DFT results

[the Bethe-Salpeter equation (on r²SCAN's bands, from G0W0's gap)] C₂Na₂O₄ in P1̄, No. 2, gap: G0W0: calculated lowest dipole-allowed excitonic transition energy (using the G_0W_0 gap) = 6.71 eV
[the Bethe-Salpeter equation (on r²SCAN's bands, from G0W0's gap)] cristobalite-type BO₄P, gap: G0W0: calculated lowest dipole-allowed excitonic transition energy (using the G_0W_0 gap) = 10.81 eV